Computed values

hexagonal W₃N [P6₃22, No. 182], external pressure of 12 GPa
functional: GGA-PBEsol
density of states N(E) averaged over approximately E_F ± 0.2 eV: 0.515 states/eV per atom

tetragonal WRuCu [I4mm, No. 107], (110) biaxial strain, ε_∥ = +2%, ε_⊥ = 0
functional: r²SCAN
density of states N(E) averaged over approximately E_F ± 0.2 eV: 0.974 states/eV per atom
average Fermi velocity: 2.042 10⁵ m/s
average in-plane stress (tensile positive): 11.02 GPa

tetragonal LaFeSi [P4/nmm, No. 129], biaxial ε_∥ = -1.5%, (100) plane
functional: HSE
density of states N(E) averaged over approximately E_F ± 0.2 eV: 0.757 states/eV per atom
energy difference ΔE with respect to the unstrained lattice: 3.346 meV/atom
average in-plane stress (tensile positive): -1.780 GPa

orthorhombic Lu₂ZnSi₂ [Immm, No. 71]
functional: HSE12s+SOC
density of states N(E) averaged over approximately E_F ± 0.2 eV: 0.482 states/eV per atom

orthorhombic NiCu₃O₆ [Cmmm, No. 65]
functional: GGA-PBEsol
density of states N(E) averaged over approximately E_F ± 0.2 eV: 0.783 states/eV per atom
degree of spin polarisation around E_F: -1.50 %
highest spin magnetic moment among all atomic sites: 0.543 μB

tetragonal BaAl₂SnO₆ [P4/mmm, No. 123]
functional: r²SCAN+rVV10
density of states N(E) averaged over approximately E_F ± 0.2 eV: 0.134 states/eV per atom

tetragonal Pd₆SbTe₂ [I4mm, No. 107], external pressure of 2.5 GPa
functional: HSE
density of states N(E) averaged over approximately E_F ± 0.2 eV: 0.334 states/eV per atom

cubic SrTlO₃ [Pm3̄m, No. 221], at the lattice parameters of BaTlO₃
functional: rMGGAC
density of states N(E) averaged over approximately E_F ± 0.2 eV: 0.361 states/eV per atom

orthorhombic InGa₄P₂Sb₃ [Imm2, No. 44]
functional: v2-sregTM
density of states N(E) averaged over approximately E_F ± 0.2 eV: 0.013 states/eV per atom

tetragonal Ti₄NbN₄ [I4/m, No. 87]
functional: rev-vdW-DF2
density of states N(E) averaged over approximately E_F ± 0.2 eV: 0.498 states/eV per atom

orthorhombic LaIrSn₂ [Cmcm, No. 63], at the lattice parameters of LaIrGa₂
functional: r²SCAN+rVV10+SOC
density of states N(E) averaged over approximately E_F ± 0.2 eV: 0.382 states/eV per atom

tetragonal Nb₅Te₂ [I4/mmm, No. 139]
functional: vdW-DF-C09
density of states N(E) averaged over approximately E_F ± 0.2 eV: 0.905 states/eV per atom